DFT results

[r²SCAN molecular dynamics] Al2O3, recoiling Al atom, corundum structure, bonded to 6 O, 190-atom cell at 0 K, kicked about 3° off [10-10], 37° from pointing at a bonded neighbour, on a line that passes 0.6 Å from the Al atom 2.7 Å ahead (remark: this method missed its lab check in oxides; from the kinematics of one head-on collision with a free atom): minimum H ion energy to give the threshold recoil (for any lasting damage) = 611 eV, minimum He ion energy to give the threshold recoil (for any lasting damage) = 188 eV, minimum B ion energy to give the threshold recoil (for any lasting damage) = 104 eV, minimum F ion energy to give the threshold recoil (for any lasting damage) = 87.4 eV, minimum Ar ion energy to give the threshold recoil (for any lasting damage) = 88.1 eV, minimum As ion energy to give the threshold recoil (for any lasting damage) = 109 eV
[r²SCAN-D4//rev-vdW-DF2] solid Ga(iPr-amd)3, molecular crystal, space group R3, 1 formula unit per primitive cell, hypothetical packing copied from the In analogue, an ordered model of a disordered crystal (remark: the same calculation in rev-vdW-DF2 missed its lab check on differences between like compounds): static sublimation energy (no vibrations) = 126.0 kJ/mol, sublimation enthalpy at 298 K = 122.6 kJ/mol, D4 dispersion part of the static sublimation energy = 94.4 kJ/mol
[r²SCAN+rVV10] amorphous silicon oxyfluoride (SiOF) whose F atomic fraction is 7% (represented by Si36F8O68), one H2O molecule, static geometry at the minimum-energy site of one simulation cell, centre 2.63 Å from the closest atom of the guest-free glass, closest contact H···O = 2.01 Å (remark: the glass is a bond-switching model): Bader charge of the molecule = -0.01 e, longest bond length in the molecule = 0.968 Å, largest displacement of an atom of the glass = 0.17 Å, strain energy of the glass = 0.10 eV
[r2SCAN] AlN (space group P6_3mc), wurtzite-type, uniaxial deformation normal to (10-10) without Poisson relaxation: true tensile stress (at 18% tensile strain) = 47.1 GPa, true tensile stress (at 19.5% tensile strain) = 46.9 GPa, true tensile stress (at 21% tensile strain) = 44.2 GPa